Calculated properties

DFT (r2SCAN) predicts that GaAgTeS [Cc] has a Kurtz–Perry effective second-harmonic generation coefficient dKP of 59.1 pm/V, a maximum SHG coefficient d for parallel pump and harmonic polarizations of 105 pm/V and a Miller's ratio of 0.166 pm/V.
DFT (r2SCAN) predicts that sodium octahydrotriborate [Pmn2₁] has a Kurtz–Perry effective second-harmonic generation coefficient dKP of 0.36 pm/V, a maximum SHG coefficient d for parallel pump and harmonic polarizations of 0.57 pm/V and a Miller's ratio of 0.072 pm/V.
DFT (r2SCAN) gives AlGaO₃ [Pna2₁] a Kurtz–Perry effective second-harmonic generation coefficient dKP of 0.28 pm/V, a maximum SHG coefficient d for parallel pump and harmonic polarizations of 0.57 pm/V and a Miller's ratio of 0.020 pm/V.
DFT (r2SCAN) predicts that ordered Hg₀.₂₅Cd₀.₇₅Te [P4̄3m] has a Kurtz–Perry effective second-harmonic generation coefficient dKP of 118 pm/V, a maximum SHG coefficient d for parallel pump and harmonic polarizations of 161 pm/V, a refractive index n of 2.961 and a Miller's ratio of 0.251 pm/V.
DFT (r2SCAN) predicts that AsSe₂ [C2] has a Kurtz–Perry effective second-harmonic generation coefficient dKP of 95.3 pm/V, a maximum SHG coefficient d for parallel pump and harmonic polarizations of 227 pm/V and a Miller's ratio of 0.129 pm/V.
DFT (r2SCAN) gives CuBO₂ [I4̄2d] a Kurtz–Perry effective second-harmonic generation coefficient dKP of 1.67 pm/V, a maximum SHG coefficient d for parallel pump and harmonic polarizations of 2.28 pm/V and a Miller's ratio of 0.046 pm/V.
DFT (r2SCAN) gives Sn₃Mg₂O₈ [P6₃mc] a Kurtz–Perry effective second-harmonic generation coefficient dKP of 0.66 pm/V, a maximum SHG coefficient d for parallel pump and harmonic polarizations of 1.56 pm/V and a Miller's ratio of 0.042 pm/V.
DFT (r2SCAN) predicts that ordered AlSb₀.₂₅As₀.₇₅ [P4̄3m] has a Kurtz–Perry effective second-harmonic generation coefficient dKP of 26.5 pm/V, a maximum SHG coefficient d for parallel pump and harmonic polarizations of 36.2 pm/V, a refractive index n of 2.969 and a Miller's ratio of 0.056 pm/V.
DFT (r2SCAN) gives half-Heusler ErNiSb [F-43m] a Kurtz–Perry effective second-harmonic generation coefficient dKP of 171 pm/V, a maximum SHG coefficient d for parallel pump and harmonic polarizations of 234 pm/V, a refractive index n of 4.074 and a Miller's ratio of 0.045 pm/V.
DFT (r2SCAN) gives BeZn₃S₄ [R3m] a Kurtz–Perry effective second-harmonic generation coefficient dKP of 6.03 pm/V, a maximum SHG coefficient d for parallel pump and harmonic polarizations of 8.86 pm/V and a Miller's ratio of 0.076 pm/V.
DFT (r2SCAN) gives Zr2TiSnO8 [P2] a Kurtz–Perry effective second-harmonic generation coefficient dKP of 2.26 pm/V, a maximum SHG coefficient d for parallel pump and harmonic polarizations of 3.64 pm/V and a Miller's ratio of 0.037 pm/V.
DFT (r2SCAN) predicts that ordered Mg₀.₅Hg₀.₂₅Zn₀.₂₅Se [I4̄2m] has a Kurtz–Perry effective second-harmonic generation coefficient dKP of 18.1 pm/V, a maximum SHG coefficient d for parallel pump and harmonic polarizations of 24.7 pm/V and a Miller's ratio of 0.151 pm/V.
DFT (r2SCAN) predicts that AlZnON [Pmc2₁] has a Kurtz–Perry effective second-harmonic generation coefficient dKP of 3.74 pm/V, a maximum SHG coefficient d for parallel pump and harmonic polarizations of 6.75 pm/V and a Miller's ratio of 0.114 pm/V.
DFT (r2SCAN) predicts that GaAlP2 [P-4m2] has a Kurtz–Perry effective second-harmonic generation coefficient dKP of 23.9 pm/V, a maximum SHG coefficient d for parallel pump and harmonic polarizations of 32.7 pm/V and a Miller's ratio of 0.061 pm/V.
DFT (r2SCAN) predicts that CuBi₂AgO₂S₂ [P4̄m2] has a Kurtz–Perry effective second-harmonic generation coefficient dKP of 7.88 pm/V, a maximum SHG coefficient d for parallel pump and harmonic polarizations of 10.8 pm/V and a Miller's ratio of 0.010 pm/V.
DFT (r2SCAN) gives Ba₃Pb₂B₃O₉Cl [C222₁] a Kurtz–Perry effective second-harmonic generation coefficient dKP of 0.81 pm/V, a maximum SHG coefficient d for parallel pump and harmonic polarizations of 1.10 pm/V and a Miller's ratio of 0.048 pm/V.
DFT (r2SCAN) predicts that Na2BaSi2O6 [P21] has a Kurtz–Perry effective second-harmonic generation coefficient dKP of 0.18 pm/V, a maximum SHG coefficient d for parallel pump and harmonic polarizations of 0.35 pm/V and a Miller's ratio of 0.044 pm/V.
DFT (r2SCAN) gives RhAgCaF₆ [P4₂nm] a Kurtz–Perry effective second-harmonic generation coefficient dKP of 11.2 pm/V, a maximum SHG coefficient d for parallel pump and harmonic polarizations of 13.1 pm/V and a Miller's ratio of 1.710 pm/V.
DFT (r2SCAN) predicts that La3Si2O7Cl3 [P21] has a Kurtz–Perry effective second-harmonic generation coefficient dKP of 0.97 pm/V, a maximum SHG coefficient d for parallel pump and harmonic polarizations of 1.75 pm/V and a Miller's ratio of 0.056 pm/V.
DFT (r2SCAN) gives SnSb₂Se₅ [P1] a Kurtz–Perry effective second-harmonic generation coefficient dKP of 26.2 pm/V, a maximum SHG coefficient d for parallel pump and harmonic polarizations of 45.8 pm/V and a Miller's ratio of 0.125 pm/V.
DFT (r2SCAN) gives NBBF [C2] a Kurtz–Perry effective second-harmonic generation coefficient dKP of 0.40 pm/V, a maximum SHG coefficient d for parallel pump and harmonic polarizations of 0.58 pm/V and a Miller's ratio of 0.276 pm/V.
DFT (r2SCAN) predicts that BiMgSr₂Sb [Cmc2₁] has a Kurtz–Perry effective second-harmonic generation coefficient dKP of 10.1 pm/V, a maximum SHG coefficient d for parallel pump and harmonic polarizations of 15.2 pm/V and a Miller's ratio of 0.020 pm/V.
DFT (r2SCAN) gives Y₂SiP₄O₁₅ [P2₁2₁2] a Kurtz–Perry effective second-harmonic generation coefficient dKP of 0.17 pm/V, a maximum SHG coefficient d for parallel pump and harmonic polarizations of 0.23 pm/V and a Miller's ratio of 0.048 pm/V.
DFT (r2SCAN) predicts that CaLaGa3O7 [Cmm2] has a Kurtz–Perry effective second-harmonic generation coefficient dKP of 0.20 pm/V, a maximum SHG coefficient d for parallel pump and harmonic polarizations of 0.33 pm/V and a Miller's ratio of 0.013 pm/V.
DFT (r2SCAN) predicts that barium platinate [P6₃mc] has a Kurtz–Perry effective second-harmonic generation coefficient dKP of 2.40 pm/V, a maximum SHG coefficient d for parallel pump and harmonic polarizations of 3.53 pm/V and a Miller's ratio of 0.048 pm/V.
DFT (r2SCAN) gives HfZnN₂ [P3m1] a Kurtz–Perry effective second-harmonic generation coefficient dKP of 8.75 pm/V, a maximum SHG coefficient d for parallel pump and harmonic polarizations of 12.6 pm/V and a Miller's ratio of 0.032 pm/V.
DFT (r2SCAN) gives AgGaAl4S8 [P-42m] a Kurtz–Perry effective second-harmonic generation coefficient dKP of 5.12 pm/V, a maximum SHG coefficient d for parallel pump and harmonic polarizations of 7.00 pm/V and a Miller's ratio of 0.089 pm/V.
DFT (r2SCAN) predicts that PbB₂O₃F₂ [P31m] has a Kurtz–Perry effective second-harmonic generation coefficient dKP of 1.81 pm/V, a maximum SHG coefficient d for parallel pump and harmonic polarizations of 2.27 pm/V and a Miller's ratio of 0.160 pm/V.
DFT (r2SCAN) predicts that 33R-silicon carbide has a Kurtz–Perry effective second-harmonic generation coefficient dKP of 6.03 pm/V, a maximum SHG coefficient d for parallel pump and harmonic polarizations of 10.2 pm/V and a Miller's ratio of 0.034 pm/V.
DFT (r2SCAN) gives In₂GeTe₄ [I4̄] a Kurtz–Perry effective second-harmonic generation coefficient dKP of 175 pm/V, a maximum SHG coefficient d for parallel pump and harmonic polarizations of 240 pm/V and a Miller's ratio of 0.185 pm/V.
DFT (r2SCAN) gives MgRbBO₃ [P2₁3] a Kurtz–Perry effective second-harmonic generation coefficient dKP of 0.23 pm/V, a maximum SHG coefficient d for parallel pump and harmonic polarizations of 0.31 pm/V, a refractive index n of 1.571 and a Miller's ratio of 0.071 pm/V.
DFT (r2SCAN) gives KLaSiSe4 [P21] a Kurtz–Perry effective second-harmonic generation coefficient dKP of 3.03 pm/V, a maximum SHG coefficient d for parallel pump and harmonic polarizations of 5.48 pm/V and a Miller's ratio of 0.045 pm/V.